First-principles data

When a neutral S vacancy in tetragonal NiS (P42/mmc) (cell size N_atoms = 32) is calculated with DFT-PBE, the mean outward relaxation of the nearest neighbours around the defect is 0.004 Å and the greatest distance moved by any host atom is 0.061 Å.

When a neutral Si vacancy (site 2 of 8) in monoclinic ordered Si0.5Ge0.4375Sn0.0625 (Cm) (cell size N_atoms = 48) is calculated with DFT-PBE, the mean outward relaxation of the nearest neighbours around the defect is -0.388 Å and the greatest distance moved by any host atom is 0.437 Å.

When a neutral O vacancy (site 6 of 6) in GaAlO3 (P1) (30-atom cell) is calculated with DFT-PBEsol, the mean outward relaxation of the nearest neighbours around the defect is -0.058 Å and the greatest distance moved by any host atom is 0.422 Å.

We ran DFT-PBEsol on a neutral Si vacancy (site 1 of 5) in monoclinic ordered Ge0.5Si2.5N4 (Pm) (cell size N_atoms = 28) and found that its mean outward relaxation of the nearest neighbours around the defect is 0.103 Å and its greatest distance moved by any host atom is 0.149 Å.

When a neutral Si vacancy (site 3 of 3) in rhombohedral ZrSi5C6 (R3) (cell size N_atoms = 24) is calculated with DFT-PBE, the mean outward relaxation of the nearest neighbours around the defect is 0.113 Å and the greatest distance moved by any host atom is 0.156 Å.

We ran DFT-PBEsol on neutral Zr on the Hf site (site 2 of 2) in monoclinic Hf2Zr3MoN6 (Pm) (cell size N_atoms = 24) and found that its mean outward relaxation of the nearest neighbours around the defect is 0.020 Å and its greatest distance moved by any host atom is 0.022 Å.

We ran DFT-PBEsol on neutral In on the Al site in hexagonal InAlO3 (P63/mmc) (cell size N_atoms = 30) and found that its mean outward relaxation of the nearest neighbours around the defect is 0.184 Å and its greatest distance moved by any host atom is 0.204 Å.

When neutral Si on the Ge site in zinc-blende Si0.5Ge0.5 (cell size N_atoms = 32) is calculated with DFT-PBEsol, the mean outward relaxation of the nearest neighbours around the defect is -0.039 Å and the greatest distance moved by any host atom is 0.039 Å.

When a neutral Y vacancy in rhombohedral YSc2GaN4 (R3m) (cell size N_atoms = 32) is calculated with DFT-PBE, the mean outward relaxation of the nearest neighbours around the defect is 0.120 Å and the greatest distance moved by any host atom is 0.139 Å.

We ran DFT-PBE on a neutral Li vacancy (2-fold site) in Li3As (P6/mmm) (32-atom cell) and found that its mean outward relaxation of the nearest neighbours around the defect is -0.044 Å and its greatest distance moved by any host atom is 0.044 Å.

We ran DFT-PBE on a neutral Zn vacancy (site 3 of 4) in MgCdZn4O6 (Cm) (36-atom cell) and found that its mean outward relaxation of the nearest neighbours around the defect is 0.255 Å and its greatest distance moved by any host atom is 0.399 Å.

When neutral Fe on the Cu site in rhombohedral CuFeMn2O6 (R3) (cell size N_atoms = 40) is calculated with DFT-PBEsol, the mean outward relaxation of the nearest neighbours around the defect is -0.066 Å and the greatest distance moved by any host atom is 0.069 Å.

When a neutral Sr vacancy in orthorhombic SrSnO3 (Imma) (cell size N_atoms = 30) is calculated with DFT-PBEsol, the mean outward relaxation of the nearest neighbours around the defect is 0.266 Å and the greatest distance moved by any host atom is 0.302 Å.

We ran DFT (LDA) on a neutral Si vacancy in A15 Mo3Si (Pm-3n) (cell size N_atoms = 32) and found that its mean outward relaxation of the nearest neighbours around the defect is -0.029 Å and its greatest distance moved by any host atom is 0.030 Å.

When a neutral Mo-on-W antisite in WMoSSe3 (P3m1) (24-atom cell) is calculated with PBE+D3(BJ), the mean outward relaxation of the nearest neighbours around the defect is -0.004 Å and the greatest distance moved by any host atom is 0.006 Å.

We ran DFT (r2SCAN) on a neutral As vacancy in Sb2AsS2 (C2/m) (30-atom cell) and found that its mean outward relaxation of the nearest neighbours around the defect is -0.067 Å and its greatest distance moved by any host atom is 1.001 Å.